InP (space group No. 216), Si_P at the In core of the 90° Shockley partial dislocation, Burgers vector 1/6⟨112⟩, line along ⟨110⟩, glide plane (111), core structure: glide set, with the double-period reconstruction, one defect per 16.7 Å of line / r²SCAN (remark: this method missed its lab check in Si) / binding energy to the dislocation in charge state 0 (positive = attractive) 0.86 eV
SiC (space group No. 216), substitutional Cr on the Si site at the Si-core 90° Shockley partial, Burgers vector 1/6⟨112⟩, line along ⟨110⟩, glide plane (111), core structure: glide set, with the double-period reconstruction, one defect per 12.3 Å of line / dielectric-dependent r2SCAN hybrid on r2SCAN geometries (remark: the same calculation in r2SCAN missed its lab check in Si) / binding energy to the dislocation (positive = attractive) for a mid-gap Fermi level, charge state +1 at the core and 0 in the bulk 1.12 eV
GaP (space group No. 216), substitutional In on the Ga site at the Ga-core 30° Shockley partial, Burgers vector 1/6⟨112⟩, line along ⟨110⟩, glide plane (111), core structure: glide set, with its core atoms paired along the line, one defect per 15.4 Å of line / r²SCAN (remark: this method missed its lab check in Si) / binding energy to the dislocation (positive = attractive) at a Fermi level 0.42 eV above the VBM 0.25 eV / binding energy to the dislocation (positive = attractive) at a Fermi level 1.47 eV above the VBM 0.24 eV
GaAs (space group F-43m), Sn on Ga's site at the perfect screw dislocation, Burgers vector 1/2⟨110⟩, line along ⟨110⟩, core structure: glide set, reconstructed with a double period, one defect per 16.0 Å of line / r²SCAN (remark: this method missed its lab check in Si) / binding energy to the dislocation in charge state +1 (positive = attractive) 0.47 eV
Si (space group Fd-3m), Bi on Si's site at the perfect 60° dislocation, Burgers vector 1/2⟨110⟩, line along ⟨110⟩, glide plane (111), core structure: glide set, with a 5/7 ring and its core atoms paired along the line, one defect per 15.4 Å of line / HSE06 on r2SCAN geometries (remark: the same calculation in r2SCAN missed its lab check) / binding energy to the dislocation (positive = attractive) at a Fermi level 0.23 eV above the VBM 0.76 eV / binding energy to the dislocation (positive = attractive) at a Fermi level 0.73 eV above the VBM 0.76 eV
Nb (space group Im-3m), Mo on Nb's site at the 1/2⟨111⟩ screw dislocation, Burgers vector 1/2⟨111⟩, line along ⟨111⟩, one defect per 8.5 Å of line / GGA-PBEsol (remark: the same calculation in r2SCAN missed its lab check in other metals; only the best place tried, as it's hardly bound or is repelled) / defect–dislocation interaction energy, with attraction counted as positive -0.01 eV
AlAs (space group No. 216), substitutional As on the Al site at the Al core of the undissociated 60° dislocation, Burgers vector 1/2⟨110⟩, line along ⟨110⟩, glide plane (111), core structure: glide set, with a 5/7 ring and a single period, one defect per 16.1 Å of line / HSE06 on r2SCAN geometries (remark: the same calculation in r2SCAN missed its lab check in Si) / binding energy to the dislocation (positive = attractive) for a mid-gap Fermi level, charge state 0 at the core and +1 in the bulk 2.96 eV / binding energy to the dislocation in charge state 0 (positive = attractive) 3.05 eV
AlN (space group No. 186), P replacing N at an edge-type threading dislocation with an a-type Burgers vector, Burgers vector 1/3⟨11-20⟩, line along [0001], glide plane (1-100), core structure: 4 ring, one defect per 10.0 Å of line / HSE06 on r2SCAN geometries (remark: the same calculation in r2SCAN missed its lab check in Si; the clean core has a lower form, which was corrected for; the core shifts or is rebuilt, so it depends on the defects' spacing) / binding energy to the dislocation in charge state 0 (positive = attractive) 3.82 eV